{"formula": "ordered Hf₀.₅Zr₀.₅N", "sg": "R-3m", "case": "S at an interstitial site (Sᵢ)", "xc": "DFT-r2SCAN", "remark": "with one N atom pushed out of its site, with the framework broken", "single-atom sulfur binding energy in the host [eV]": -5.22}
{"formula": "Zr₈C₄O", "sg": "P-4m2", "case": "S at an interstitial site (Sᵢ)", "xc": "DFT-r2SCAN", "single-atom sulfur binding energy in the host [eV]": 3.21, "excess volume of the cell with one added S atom over the pristine cell [Å^3]": 10.3, "net cell magnetic moment change ΔM for one added S atom [μB]": 0.00}
{"formula": "Zr₄CN₃", "sg": "R-3m", "case": "S at an interstitial site (Sᵢ)", "xc": "DFT-r2SCAN", "remark": "with one N atom pushed out of its site, with the framework broken", "single-atom sulfur binding energy in the host [eV]": -4.05}
{"formula": "Pr3Th5As8", "sg": "R-3m", "case": "interstitial S", "xc": "r²SCAN+rVV10", "remark": "sensitive to the k-mesh", "single-atom sulfur binding energy in the host [eV]": 0.00}